{"formula": "Sc4InGa3N8", "sg": "P3m1, trigonal", "xc": "DFT-r2SCAN", "a-axis length [angstrom]": 3.396, "c-axis length [angstrom]": 21.46}
{"formula": "FePd2O6", "case": "Co atom occupying a Pd lattice site in a sheet, on 1 of 8 sublattice sites", "xc": "DFT-r2SCAN", "remark": "doubtful: the cells may be in different spin or electronic states, so their differences needn't come from the stated change", "a-axis length [angstrom]": 5.105, "out-of-plane distance between the outermost atoms [angstrom]": 1.935, "⟨dNN⟩ (dopant site, 6-fold coordination) [angstrom]": 1.913, "areal strain based on area per atom [%]": -3.951}
{"formula": "Pt4Cu3Sn", "sg": "I4/mmm, tetragonal", "xc": "DFT-r2SCAN", "a-axis length [angstrom]": 4.030, "c-axis length [angstrom]": 14.20, "mass density [g/cm3]": 15.70, "average nearest-neighbor distance [angstrom]": 2.652, "shortest interatomic contact [angstrom]": 2.623}
{"formula": "MgCdZn2Te4", "sg": "Pm, monoclinic", "case": "As atom occupying a Te lattice site (next to 1 Cd, 2 Mg and 1 Zn), doped with 12.5% arsenic", "xc": "DFT-r2SCAN", "a-axis length [angstrom]": 7.368, "b-axis lattice constant [angstrom]": 4.394, "c-axis length [angstrom]": 7.532, "⟨dNN⟩ (dopant site, 4-fold coordination) [angstrom]": 2.530, "ΔV/V (per-atom volumes) [%]": -3.228}
{"formula": "BaLa2S4", "sg": "I-42d", "case": "Sr substituting for Ba, 1 in 4", "xc": "DFT-r2SCAN", "a-axis length [angstrom]": 8.948, "c-axis length [angstrom]": 8.889, "⟨dNN⟩ (dopant site, 8-fold coordination) [angstrom]": 3.111, "ΔV/V (per-atom volumes) [%]": -1.189}
{"formula": "Ga4Se3S", "sg": "Pmc21", "xc": "r2SCAN+D3(BJ)", "a-axis length [angstrom]": 3.712, "b-axis lattice constant [angstrom]": 6.426, "c-axis length [angstrom]": 16.01}
{"formula": "Mn2IrRhCo2Al2", "sg": "P-4m2, tetragonal", "xc": "DFT-PBEsol", "a-axis length [angstrom]": 4.118, "c-axis length [angstrom]": 5.817}
{"formula": "Sc2Pd3Au4", "sg": "C2/m, monoclinic", "xc": "DFT-r2SCAN", "a-axis length [angstrom]": 9.275, "b-axis lattice constant [angstrom]": 4.084, "c-axis length [angstrom]": 8.580, "mass density [g/cm3]": 13.04, "average nearest-neighbor distance [angstrom]": 2.825, "conventional-cell β [degrees]": 110.2}
{"formula": "Hf2ZrNbS8", "sg": "Pm, monoclinic", "xc": "r2SCAN+D3(BJ)", "a-axis length [angstrom]": 5.855, "b-axis lattice constant [angstrom]": 3.565, "c-axis length [angstrom]": 12.40, "mass density [g/cm3]": 5.115, "average nearest-neighbor distance [angstrom]": 2.512, "conventional-cell β [degrees]": 90.09}
{"formula": "Ta4Mo5", "sg": "I4/mmm, tetragonal", "case": "Nb atom occupying a Ta lattice site, on 1 of 12 sublattice sites", "xc": "DFT-r2SCAN", "a-axis length [angstrom]": 9.665, "c-axis length [angstrom]": 3.199, "⟨dNN⟩ (dopant site, 14-fold coordination) [angstrom]": 2.987, "ΔV/V (per-atom volumes) [%]": 0.010}
{"formula": "Hf2TiS4Se2", "sg": "P-3m1, trigonal", "case": "Cl atom occupying a S lattice site (next to 3 Ti), doped with 25% chlorine", "xc": "r2SCAN+D3(BJ)", "a-axis length [angstrom]": 3.626, "c-axis length [angstrom]": 17.86, "⟨dNN⟩ (dopant site, 3-fold coordination) [angstrom]": 2.588, "ΔV/V (per-atom volumes) [%]": 2.260}
{"formula": "Ag8Sn3", "sg": "C2/m, monoclinic", "case": "Al atom occupying a Sn lattice site (next to 11 Ag and 1 Sn), on 1 of 9 sublattice sites", "xc": "DFT-r2SCAN", "a-axis length [angstrom]": 9.423, "b-axis lattice constant [angstrom]": 4.208, "c-axis length [angstrom]": 10.80, "⟨dNN⟩ (dopant site, 12-fold coordination) [angstrom]": 2.926, "ΔV/V (per-atom volumes) [%]": -1.480}